Simulation summary

According to PBEsol, random substitution of aluminum by magnesium in RhAl (rhodium aluminide) (Pm3̄m) (defect-to-lattice-site ratio 6.1:100, corresponding to 12% of the aluminum positions) has a shortest distance from Mg to the nearest Mg of 2.94 Å, a shortest distance from Mg to the nearest Al of 2.96 Å, a shortest distance from Mg to the nearest Rh of 2.57 Å, a shortest distance from Al to the nearest Al of 2.97 Å, a shortest distance from Al to the nearest Rh of 2.50 Å and a shortest distance from Rh to the nearest Rh of 2.88 Å.